r²SCAN + SOC run on triclinic SiOCl2 (P-1) finished: r2SCAN+SOC band gap = 6.30 eV
r²SCAN + SOC run on monoclinic C3H7ClN6 (C2/m) finished: r2SCAN+SOC band gap = 4.42 eV
r²SCAN + SOC run on monoclinic C6H2Cl3I (P21/c) finished: r2SCAN+SOC band gap = 3.41 eV
r²SCAN + SOC run on orthorhombic Sr2Pa(SH)S4 (Cmc21) finished: r2SCAN+SOC band gap = 1.52 eV
r²SCAN + SOC run on monoclinic Ca2HfZrN4 (P2/m) finished: r2SCAN+SOC band gap = 0.80 eV
r²SCAN + SOC run on tetragonal Ba3Sn2 (P43212) finished: r2SCAN+SOC band gap = 0.61 eV
r²SCAN + SOC run on orthorhombic Rb2SbF5 (Cmcm) finished: r2SCAN+SOC band gap = 5.30 eV
r²SCAN + SOC run on tetragonal Li2Sc2NiPdPb2 (P-4m2) finished: r2SCAN+SOC band gap = 0.26 eV
r²SCAN + SOC run on LaBr2Cl (P21/m) finished: r2SCAN+SOC band gap = 3.57 eV
r²SCAN + SOC run on orthorhombic Nb2S2ICl (Imm2) finished: r2SCAN+SOC band gap = 0.33 eV
r²SCAN + SOC run on orthorhombic Rb2PdP2 (Cmcm) finished: r2SCAN+SOC band gap = 1.16 eV
r²SCAN + SOC run on monoclinic C10H16Cl4Se (C2/c) finished: r2SCAN+SOC band gap = 3.86 eV
r²SCAN + SOC run on monoclinic KLiBe2F6 (C2/c) finished: r2SCAN+SOC band gap = 8.67 eV
r²SCAN + SOC run on monoclinic Ba2LaBiO6 (C2/m) finished: r2SCAN+SOC band gap = 2.60 eV; vs expt.: optical gap 1.77 eV (monoclinic double perovskite, powder, diffuse reflectance)
r²SCAN + SOC run on cubic Rb2TlRhF6 (Fm-3m) finished: r2SCAN+SOC band gap = 2.35 eV
r²SCAN + SOC run on hexagonal Cs5CuP2 (P63/mmc) finished: r2SCAN+SOC band gap = 0.32 eV
r²SCAN + SOC run on solid ethanol (C2H6O) (Pc) finished: r2SCAN+SOC band gap = 6.54 eV
r²SCAN + SOC run on wolframite InTaO4 (P2/c) finished: r2SCAN+SOC band gap = 4.25 eV
r²SCAN + SOC run on cubic Ca3Ga2Si3O12 (Ia-3d) finished: r2SCAN+SOC band gap = 5.29 eV
r²SCAN + SOC run on orthorhombic BiAsO4 (Cmcm) finished: r2SCAN+SOC band gap = 3.50 eV
r²SCAN + SOC run on wolframite-type InNbO4 finished: r2SCAN+SOC band gap = 3.77 eV
r²SCAN + SOC run on monoclinic LaTaO4 (P2/c) finished: r2SCAN+SOC band gap = 4.42 eV
r²SCAN + SOC run on triclinic C11H19ClNNbOSi (P-1) finished: r2SCAN+SOC band gap = 3.25 eV
r²SCAN + SOC run on triclinic C22H20Ag2F6N4O6S2 (P-1) finished: r2SCAN+SOC band gap = 3.03 eV
r²SCAN + SOC run on orthorhombic KNa4I5 (Immm) finished: r2SCAN+SOC band gap = 4.11 eV
r²SCAN + SOC run on tetragonal K2SiH5F (I4mm) finished: r2SCAN+SOC band gap = 3.32 eV
r²SCAN + SOC run on BaHgP2O7 (P-1) finished: r2SCAN+SOC band gap = 2.77 eV
r²SCAN + SOC run on orthorhombic SrAl2Te4 (Cccm) finished: r2SCAN+SOC band gap = 1.74 eV
r²SCAN + SOC run on tetragonal SrAl2S4 (I422) finished: r2SCAN+SOC band gap = 4.34 eV
r²SCAN + SOC run on orthorhombic C6H10O (P212121) finished: r2SCAN+SOC band gap = 4.08 eV
r²SCAN + SOC run on monoclinic KCuSeBr6 (C2) finished: r2SCAN+SOC band gap = 0.92 eV
r²SCAN + SOC run on cubic Cs3TaTe4 (I-43m) finished: r2SCAN+SOC band gap = 1.67 eV